Simulation summary

- Li2Hg2In [P4/mbm, no. 127]: r2SCAN mean interband ε2 from 800 to 2500 nm 51
- La2ZnAs4 [I-4m2, no. 119]: r2SCAN unscreened plasma energy of free electrons 4.48 eV, least unscreened plasma energy over polarisations 0.52 eV, lowest plasmon 14.68 eV, sunlight absorbed by an opaque piece 51 %, daylight through a 10 nm film 45 %, width of hyperbolic range 1.18 eV
- TbTmAg2O4 [P-3m1]: r2SCAN (remark: 4f levels left out) energy above hull 7 meV/atom, density 7.78 g/cm³
- La2PtAu2 [C2/m, no. 12]: r2SCAN plasma frequency 3.08 eV, rms Fermi velocity 4.14 ×10⁵ m/s, resistivity times mean free path 23.2 ×10⁻¹⁶ Ω m², lowest plasma frequency 2.56 eV, highest plasma frequency 3.63 eV, resistivity times mean free path along best axis 16.7 ×10⁻¹⁶ Ω m²
- Y6BiP2Se3 [C2/m]: r2SCAN+rVV10 electrons per atom (filled shells, Y 4d) 2.1, electrons per atom (filled shells, Bi 6s) 1.5, band centre from the Fermi level (filled shells, Bi 6s) -11.48 eV, electrons per atom (filled shells, Bi 6p) 3.8, band centre from the Fermi level (filled shells, Bi 6p) -2.75 eV, electrons per atom (filled shells, P 3p) 4.0
- Cs4RbK3H8 [R-3m]: r2SCAN+rVV10 mean electron effective mass 0.53 electron masses
- Ca2CoWO6 [R3]: r2SCAN+U nearest neighbours (W–O) 1.90 Å, nearest neighbours (Co–O) 2.05 Å, nearest neighbours (Ca–O) 2.30 Å
- CaSnV2O8 [C2/m]: r2SCAN electron mass (along b) 1.4 m_e, electron mass (at 7° from the normal to the bc plane) 4.5 m_e, electron mass (at 7° from c) 8.8 m_e